Simulation summary

Within harmonic transition-state theory on r2SCAN+rVV10//rev-vdW-DF2, cyclo[C(CHC)CHCHCHCH]* → cyclo[C(CHC)CCHCHCH]* + H* on Ir(111) (remark: the same calculation in rev-vdW-DF2 missed its lab check on barriers) is found to have a lg(k_fwd/s⁻¹) at 200 °C of 2.8, a lg(k_fwd/s⁻¹) at 300 °C of 4.6, a lg(k_fwd/s⁻¹) at 400 °C of 5.9 and a log10 of the reverse rate constant in s⁻¹ at 300 °C, per site at unit coverages of 7.6.
MoOF(a) → MoF(a) + O(a) on the Mo(110) surface with a preadsorbed oxygen density of 6.2 atoms/nm² (1.12 nm² cell) was studied in harmonic transition-state theory on r2SCAN+rVV10//rev-vdW-DF2 (remark: the same calculation in rev-vdW-DF2 missed its lab check on clean surfaces' barriers; the layer rearranges into a higher form than its reference, and a lower one may exist; may be too fast, as any rise to the separated fragments isn't counted), where its lg(k_fwd/s⁻¹) at 200 °C equals 5.9, its lg(k_fwd/s⁻¹) at 300 °C equals 7.1 and its lg(k_fwd/s⁻¹) at 400 °C equals 8.0.
Within harmonic transition-state theory on rev-vdW-DF2, *SiHOCH(CH2N(CH3)2)(CH3) dissociation to *dmap + *SiH on the Si termination of NiSi2(111) (dmap: 1-dimethylamino-2-propoxide) (remark: this method missed its lab check on barriers) is found to have a lg(k_fwd/s⁻¹) at 200 °C of 10.8, a lg(k_fwd/s⁻¹) at 300 °C of 11.1, a lg(k_fwd/s⁻¹) at 400 °C of 11.3 and a log10 of the reverse rate constant in s⁻¹ at 300 °C, per site at unit coverages of 7.1.
Within harmonic transition-state theory on optB88-vdW//rev-vdW-DF2, the reaction Rh(cyclo[CH2CHCHCHCHCH])* → Rh* + cyclo[CH2CHCHCHCHCH]* on Rh(211) (remark: the same calculation in rev-vdW-DF2 missed its lab check on barriers) is found to have a lg(k_fwd/s⁻¹) at 200 °C of 6.7, a lg(k_fwd/s⁻¹) at 300 °C of 7.8, a lg(k_fwd/s⁻¹) at 400 °C of 8.5 and a log10 of the reverse rate constant in s⁻¹ at 300 °C, per site at unit coverages of 8.2.
the surface step CHCHCHCC* + O* → CCHCHCC* + OH* on the (10-11) face of ruthenium was studied in harmonic transition-state theory on RPBE//rev-vdW-DF2, where its 200 °C forward rate constant per site at unit coverages, log10(k/s⁻¹) equals 0.9, its 300 °C forward rate constant per site at unit coverages, log10(k/s⁻¹) equals 3.0, its 400 °C forward rate constant per site at unit coverages, log10(k/s⁻¹) equals 4.5 and its log10 of the reverse rate constant in s⁻¹ at 300 °C, per site at unit coverages equals 4.1.
the reaction Ti(N(CH3)2)3(Cp)* → Ti(N(CH3)2)2(Cp)* + N(CH3)2* on Si-terminated C49-TiSi2(021) (axes a < c < b) was studied in harmonic transition-state theory on rev-vdW-DF2 (remark: this method missed its lab check on barriers), where its lg(k_fwd/s⁻¹) at 200 °C equals 3.8, its lg(k_fwd/s⁻¹) at 300 °C equals 5.0, its lg(k_fwd/s⁻¹) at 400 °C equals 5.8, its log10 of the reverse rate constant in s⁻¹ at 300 °C, per site at unit coverages equals -7.0 and its log₁₀ of the surface reaction probability per collision from the gas phase at 300 °C equals -5.8.
Within harmonic transition-state theory on optB88-vdW//rev-vdW-DF2, splitting of Ti(HF)(NH)F* into Ti(NH)F* + HF* on the mixed nitrogen/titanium-terminated TiN(100) surface (remark: the same calculation in rev-vdW-DF2 missed its lab check on barriers; freeing the products takes more than this barrier; a reactant or product has no intact minimum) is found to have a lg(k_fwd/s⁻¹) at 200 °C of 10.8, a lg(k_fwd/s⁻¹) at 300 °C of 11.2 and a lg(k_fwd/s⁻¹) at 400 °C of 11.4.
Al(CH3CH(CH2)CH3)2* → Al(CH3CH(CH2)CH3)* + CH3CH(CH2)CH3* on the Al/Sc-terminated Al3Sc(111) surface was studied in harmonic transition-state theory on r2SCAN+rVV10//rev-vdW-DF2 (remark: the same calculation in rev-vdW-DF2 missed its lab check on barriers), where its lg(k_fwd/s⁻¹) at 200 °C equals 4.6, its lg(k_fwd/s⁻¹) at 300 °C equals 6.0, its lg(k_fwd/s⁻¹) at 400 °C equals 7.1 and its log10 of the reverse rate constant in s⁻¹ at 300 °C, per site at unit coverages equals 5.9.
Within harmonic transition-state theory on optB88-vdW//rev-vdW-DF2, the reaction AlH2(N(CH3)3)* → AlH2* + N(CH3)3* on Cu(111) (remark: the same calculation in rev-vdW-DF2 missed its lab check on barriers) is found to have a lg(k_fwd/s⁻¹) at 200 °C of 5.8, a lg(k_fwd/s⁻¹) at 300 °C of 7.2, a lg(k_fwd/s⁻¹) at 400 °C of 8.1 and a log10 of the reverse rate constant in s⁻¹ at 300 °C, per site at unit coverages of 10.2.
Within harmonic transition-state theory on optB88-vdW//rev-vdW-DF2, the surface reaction CH3CC* → CH2CC* + H* on the Si-terminated MnP-type RhSi(011) surface (axes b < a < c) (remark: the same calculation in rev-vdW-DF2 missed its lab check on barriers) is found to have a lg(k_fwd/s⁻¹) at 200 °C of -4.2, a lg(k_fwd/s⁻¹) at 300 °C of -1.2, a lg(k_fwd/s⁻¹) at 400 °C of 0.9 and a log10 of the reverse rate constant in s⁻¹ at 300 °C, per site at unit coverages of 5.2.
the bond-breaking step that turns adsorbed CH3C(O)CHC(CH2)O into adsorbed CH3C(O)CHCCH2 plus oxygen adatom on Al/Ir-terminated IrAl(110) was studied in harmonic transition-state theory on r2SCAN+rVV10//rev-vdW-DF2 (remark: the same calculation in rev-vdW-DF2 missed its lab check on barriers), where its lg(k_fwd/s⁻¹) at 200 °C equals 2.4, its lg(k_fwd/s⁻¹) at 300 °C equals 4.3, its lg(k_fwd/s⁻¹) at 400 °C equals 5.6 and its log10 of the reverse rate constant in s⁻¹ at 300 °C, per site at unit coverages equals 3.9.
the reaction cyclo[CH2CH2CH2CHCHCH]* → chd* + H* on Si-terminated tetragonal WSi2(112) (chd: 1,3-cyclohexadiene) was studied in harmonic transition-state theory on r2SCAN+rVV10//rev-vdW-DF2 (remark: the same calculation in rev-vdW-DF2 missed its lab check on barriers; the barrier may be too low, as DFT didn't follow the whole path), where its lg(k_fwd/s⁻¹) at 200 °C equals 5.1, its lg(k_fwd/s⁻¹) at 300 °C equals 6.4, its lg(k_fwd/s⁻¹) at 400 °C equals 7.3 and its log10 of the reverse rate constant in s⁻¹ at 300 °C, per site at unit coverages equals 1.7.
the reaction PH* → H* + P* on Si-terminated Mo3Si(110) was studied in harmonic transition-state theory on rev-vdW-DF2 (remark: this method missed its lab check on barriers), where its lg(k_fwd/s⁻¹) at 200 °C equals 11.7, its lg(k_fwd/s⁻¹) at 300 °C equals 12.0, its lg(k_fwd/s⁻¹) at 400 °C equals 12.2 and its log10 of the reverse rate constant in s⁻¹ at 300 °C, per site at unit coverages equals 11.0.
Within harmonic transition-state theory on optB88-vdW//rev-vdW-DF2, the reaction CH3N(CH2)CH2CH2N(CH3)CH3* → CH3N(CH)CH2CH2N(CH3)CH3* + H* on Al/Co-terminated CoAl(110) (remark: the same calculation in rev-vdW-DF2 missed its lab check on barriers) is found to have a lg(k_fwd/s⁻¹) at 200 °C of 11.1, a lg(k_fwd/s⁻¹) at 300 °C of 11.5, a lg(k_fwd/s⁻¹) at 400 °C of 11.8 and a log10 of the reverse rate constant in s⁻¹ at 300 °C, per site at unit coverages of 6.2.
the reaction Ru(Cp)* + H* → Ru* + CpH* on Ru/Si-terminated CsCl-type RuSi(110) was studied in harmonic transition-state theory on r2SCAN+rVV10//rev-vdW-DF2 (remark: the same calculation in rev-vdW-DF2 missed its lab check on barriers; the saddle is only one stage's, and another may be higher; DFT didn't follow the whole path), where its 200 °C forward rate constant per site at unit coverages, log10(k/s⁻¹) equals -20.0, its 300 °C forward rate constant per site at unit coverages, log10(k/s⁻¹) equals -14.4, its 400 °C forward rate constant per site at unit coverages, log10(k/s⁻¹) equals -10.4 and its log10 of the reverse rate constant in s⁻¹ at 300 °C, per site at unit coverages equals -0.8.
Within harmonic transition-state theory on RPBE//rev-vdW-DF2, the reaction Cu(acac)2* → Cu(acac)* + acac* on Al-terminated θ-CuAl2(001) precovered with 2.7 C2H5 per nm² (1.83 nm² cell, acac: acetylacetonate) (remark: the surface itself rearranges; a bond is so stretched that an adsorbate may be little more than its pieces; it may split as it lands; the saddle has no imaginary mode on a rigid slab; may be too fast, as any rise to the separated fragments isn't counted) is found to have a lg(k_fwd/s⁻¹) at 200 °C of 11.0, a lg(k_fwd/s⁻¹) at 300 °C of 11.2 and a lg(k_fwd/s⁻¹) at 400 °C of 11.3.
Within harmonic transition-state theory on r2SCAN+rVV10//rev-vdW-DF2, splitting of chemisorbed SiH2Cl into adsorbed SiH2 and a chlorine adatom on Si-terminated Mo5Si3(110) (remark: the same calculation in rev-vdW-DF2 missed its lab check on barriers) is found to have a lg(k_fwd/s⁻¹) at 200 °C of 2.3, a lg(k_fwd/s⁻¹) at 300 °C of 4.2, a lg(k_fwd/s⁻¹) at 400 °C of 5.5 and a log10 of the reverse rate constant in s⁻¹ at 300 °C, per site at unit coverages of 3.1.
Within harmonic transition-state theory on RPBE//rev-vdW-DF2, the reaction CH2N* → HCN* + H* on Si-terminated hexagonal MoSi2(10-11) is found to have a lg(k_fwd/s⁻¹) at 200 °C of 5.3, a lg(k_fwd/s⁻¹) at 300 °C of 6.7, a lg(k_fwd/s⁻¹) at 400 °C of 7.7 and a log10 of the reverse rate constant in s⁻¹ at 300 °C, per site at unit coverages of 5.0.
Within harmonic transition-state theory on RPBE//rev-vdW-DF2, CH3C(CH)CH3_ad → CH3C(C)CH3_ad + H_ad on Al-terminated γ-TiAl (110) is found to have a lg(k_fwd/s⁻¹) at 200 °C of 10.2, a lg(k_fwd/s⁻¹) at 300 °C of 10.9, a lg(k_fwd/s⁻¹) at 400 °C of 11.3 and a log10 of the reverse rate constant in s⁻¹ at 300 °C, per site at unit coverages of 6.1.
Al–ligand bond scission in adsorbed Al(N(CH3)2)3Cl yielding surface-bound Al(N(CH3)2)2Cl and N(CH3)2 fragments on Al/Rh-terminated RhAl(110) was studied in harmonic transition-state theory on optB88-vdW//rev-vdW-DF2 (remark: the same calculation in rev-vdW-DF2 missed its lab check on barriers; the barrier may be too low, as DFT didn't follow the whole path), where its lg(k_fwd/s⁻¹) at 200 °C equals 4.9, its lg(k_fwd/s⁻¹) at 300 °C equals 6.3, its lg(k_fwd/s⁻¹) at 400 °C equals 7.2 and its log10 of the reverse rate constant in s⁻¹ at 300 °C, per site at unit coverages equals 1.4.
Within harmonic transition-state theory on optB88-vdW//rev-vdW-DF2, the dissociation of adsorbed CH3NH2 into adsorbed CH2NH2 and H on W(110) (remark: the same calculation in rev-vdW-DF2 missed its lab check on barriers) is found to have a lg(k_fwd/s⁻¹) at 200 °C of 5.2, a lg(k_fwd/s⁻¹) at 300 °C of 6.4, a lg(k_fwd/s⁻¹) at 400 °C of 7.2, a log10 of the reverse rate constant in s⁻¹ at 300 °C, per site at unit coverages of 1.7 and a log₁₀ of the surface reaction probability per collision from the gas phase at 300 °C of 0.0.